Formula & System & Method & Remark & Result \\
\hline
amorphous InGaZnO4 generated with a cooling rate of 270 K/ps & O atom (bonded to 1 In, 1 Ga and 2 Zn at 1.95 to 2.25 Å), quenched sample no. 5, free of defects & HSE06 on r²SCAN geometries & such values missed their lab check; a learned potential made the glass & quadrupole coupling C_Q of ¹⁷O 1.98 MHz \\
the gas-phase dissociative ionization e⁻ + RuH2Cl2 → RuHCl2⁺ + H + 2 e⁻ & - & CCSD(T)//ωB97X-D3(BJ) & not checked against measurements & thermochemical threshold energy at 0 K 12.17 eV \\
a shorted capacitor of tetragonal (P4mm) KNbO3 (001) between NiO2-ended LaNiO3(001) electrodes & 17 cation planes thick, ending in KO, cubic perovskite LaNiO3 strained to fit the film, abrupt single-domain model, planes counted from the interface that the polarization points away from & r²SCAN+rVV10 & not checked against measurements & mean cation Bader charge in cation plane 13 0.83 e; mean cation Bader charge in cation plane 14 2.86 e; mean cation Bader charge in cation plane 15 0.83 e; mean cation Bader charge in cation plane 16 2.85 e; mean cation Bader charge in cation plane 17 0.83 e \\
Zr at the Cu/TiN coincidence phase boundary with (111) planes facing each other and N-terminated TiN & 1 solute per 0.66 nm², 4:3 surface unit cell match, twist angle 30°, TiN strain -2.4% and -2.4% & RPBE & not checked against measurements; an idealized interface, with no sites tried inside the TiN; the two sides sheared, so it depends on the coverage & segregation energy from a substitutional site in bulk Cu (negative if bound) (most stable site) -2.78 eV \\